{"formula": "Sb₄S₃", "sg": "R3̄m, no. 166", "case": "+2% equibiaxial strain in (0001)", "xc": "rev-vdW-DF2", "elastic strain energy [meV/atom]": 5.422, "half-trace of the in-plane stress tensor (compression negative) [GPa]": 1.664}
{"formula": "NaLiZrF₆", "sg": "P312, no. 149", "xc": "OFR2", "V/N [Å3/atom]": 12.2}
{"formula": "MgCuHfO₄", "sg": "Imma, no. 74", "xc": "DFT-r2SCAN", "magnetic moment per atom [Bohr magnetons per atom]": 0.14}
{"formula": "V3NbFe2", "sg": "P4/mmm", "xc": "SevenNet-l3i5 (machine-learned potential)", "E_form [eV/atom]": -0.09}
{"formula": "Fe₂Pd₃Ni₃", "sg": "Pm, no. 6", "case": "+1.5% (001) biaxial strain, out-of-plane dimension fixed", "xc": "PET-OMat-S (machine-learned potential)", "elastic strain energy [meV/atom]": 6.691, "half-trace of the in-plane stress tensor (compression negative) [GPa]": 5.316}
{"formula": "AlIn₃Ga₄As₆Sb₂", "sg": "Pm, no. 6", "xc": "PET-OMAD-S (machine-learned potential)", "G_VRH [GPa]": 28.33, "aggregate Young's modulus Y (VRH) [GPa]": 72.58, "Poisson's ratio (Voigt–Reuss–Hill average)": 0.281, "hardness (Vickers, empirical estimate) [GPa]": 4.278, "aggregate compressional wave velocity VP [km/s]": 4.182, "transverse elastic wave velocity in the polycrystal [km/s]": 2.309}
{"formula": "Bi₂In₂Te₃S₃", "sg": "Pm, no. 6", "xc": "HSE06+D3", "calculated lowest direct bandgap [eV]": 1.119}
{"formula": "Ga₄B₃As₇", "sg": "R3, no. 146", "xc": "DFT-HSE06", "V/N [Å3/atom]": 18.4}
{"formula": "HfN", "sg": "P6₃/mmc, no. 194", "case": "relaxed from P63/mmc", "xc": "DFT-r2SCAN", "E_form [eV/atom]": -1.86, "measured": "HfN (cubic, Fm-3m): formation enthalpy = -88.24 kcal/mol, or -1.913 eV/atom"}
{"formula": "MoCo₅", "sg": "Cmmm, no. 65", "xc": "SevenNet-0 (machine-learned potential)", "remark": "without LO-TO splitting", "highest optical phonon frequency at Γ [cm^-1]": 260}
{"formula": "BaSr₂RhO₅", "sg": "Immm, no. 71", "xc": "PET-MAD-S 1.6 (machine-learned potential)", "bulk modulus [GPa]": 112}
{"formula": "ZrTaSTe₃", "sg": "P3m1, no. 156", "xc": "optB88-vdW", "density of states N(E) averaged over approximately EF ± 0.2 eV [states/eV per atom]": 0.691}